reaction MoOBr₂(g) → MoBr₂(g) + O(g) / B2GP-PLYP-D3(BJ)//ωB97X-D3(BJ) (remark: not checked against measurements) / ΔE_diss(0 K): 6.89 eV